## Ag5SrTi3 (Pmma)
DFT (r2SCAN) results
cell volume per atom: 20.2 A^3/atom